Simulation summary

Ti3Pt7Au4 (space group Cmmm) by r²SCAN → magnetic moment 0.00 μB per atom
Mg3HgAl4Se10 (space group C2) by r²SCAN → magnetic moment 0.00 μB per atom
NaBiTe2 (space group Fd-3m) by r²SCAN → magnetic moment 0.00 μB per atom
Na4GaVN4 (space group C2) by r²SCAN → magnetic moment 0.00 μB per atom